DFT results

GFN1-xTB (tight binding) gives In2PAs in P3m1, trigonal a lowest optical phonon frequency at Γ (imaginary shown as negative) of 30.99 cm⁻¹.